Within HISS, GaAl3AsP2Bi in #8 is found to have a K_0 of 77 GPa.

Within rigid-ion Morse (force field), Mg2GeSi2O8 in C2/m is found to have a K_0 of 137 GPa.